DFT results

1. TiCo (space group Pm-3m): PBEsol volume per atom 12.7 Å3/atom
2. YInScN3 (space group P-3m1): PBEsol (remark: doubtful: it includes the strain energy of another functional's geometry) formation energy from the elements -1.25 eV atom⁻¹